Computed values

crystal & space group & case & theory & remark & result \\
\hline
the aqueous cleavage of the Ge-H bond of GeH(GeH3)(OH)-H (a cluster model of germanium) by OH⁻ & - & 3 further explicit waters, etchant at 1 mol/L, associative path & ωB97M-V/C-PCM//B3LYP-D4 & this method missed its lab check & Gibbs free energy of the product complex relative to the separated reactants at 25 °C 0.9 kJ mol⁻¹ \\
amorphous In-Zn oxide (In:Zn = 1:2) & - & O atom (bonded to 2 In and 2 Zn at 2.02 to 2.16 Å), defect-free, quenched sample 1 & LAK on r2SCAN geometries & such values missed their lab check; a learned potential made the glass & NQCC C_Q for ¹⁷O 1.59 MHz \\
gas-phase ion-pair formation e⁻ + MoMeCl4 → MoCl4⁻ + CH3⁺ + e⁻ & - & - & ωB97M-V//ωB97X-D3(BJ) & not checked against measurements & thermodynamic energy threshold E$_{thr}$ at 0 K 7.73 eV \\
surface dissociation step SiFI* + * → SiI* + F* on Ni/Si-terminated NiSi(111) & - & - & harmonic transition-state theory on rev-vdW-DF2 & this method missed its lab check on barriers & log₁₀(k_−1/s⁻¹), reverse step, per site with θ = 1 for each reacting adsorbate, T = 300 °C -1.6 \\
amorphous gallium zinc oxide with an atomic Ga:Zn ratio of 1:5 & - & Zn atom (bonded to 4 O; 3.70 Å from the defect) at an O vacancy (charge +2; the missing O was bonded to 4 Zn; nearest metals Zn at 2.4 Å, Zn at 2.5 Å, Zn at 2.5 Å, Zn at 2.7 Å and Zn at 3.6 Å) & r2SCAN & such values missed their lab check; a learned potential made the glass & ⁶⁷Zn NQCC (C_Q) 19.4 MHz; η$_Q$ 0.72 \\
free-standing HfO$_2$ slab (parent phase: non-polar orthorhombic Pbcn, orientation: (110), cation layers: 6) & - & indexed on a 4.9 × 5.7 × 5.2 Å cell, bare & one-shot HSE06 on r2SCAN+rVV10 orbitals and geometries & not checked against measurements; the k-mesh can miss a band edge & electron affinity (EA) based on the bulk conduction band edge, averaged over the top and bottom surfaces 1.20 eV \\
gaseous Mo(EtCp)(CO)(NO)⁺ & - & doublet, cation of: carbonyl(ethylcyclopentadienyl)(nitrosyl)molybdenum & ωB97X-D3(BJ) & - & ZPE 4.314 eV \\
Si2N2O & Cmc21 & O on N's site next to a vacancy of N, charge +1, spin 1/2, about C1 symmetry, nucleus: Si with 1 O at 1.63 Å and 1 N at 1.74 Å, 2.56 Å from the atom with the most spin & PBEsol on HSE06 geometries & this charge is never the stable one; the isotropic part lacks core polarization & ²⁹Si a$_{iso}$ 4.15 MHz; anisotropic ²⁹Si hyperfine constant b (A∥ = a + 2b) -25.8 MHz \\